Calculated properties

thermal atomic layer deposition of rhodium from [Rh(acac)(cod)] and O3 on the Rh(111) surface, doses: 10 Pa for 2 s then 100 Pa for 10 s, with 5 s purges, acac: acetylacetonate, cod: 1,5-cyclooctadiene / a mean-field microkinetic model on optB88-vdW//rev-vdW-DF2 (worse than guessing on published processes) (remark: this model missed its lab check; depends on steps whose barriers are unknown; the model has no sink for the precursor's carbon, so any that stays limits growth; self-limited growth) / net Rh growth per cycle at 300 °C 1.9 atoms/nm² / net Rh growth per cycle at 400 °C 2.1 atoms/nm²